1. α-cristobalite SiO2 (101) with silanol number αOH = 4.9 nm⁻² (single silanols), intact adsorbed Al(OMe)3, adsorbed at an areal density of 0.61/nm²: r2SCAN on r2SCAN+rVV10 geometries ΔE_vac relative to the adsorbate-free surface -0.01 eV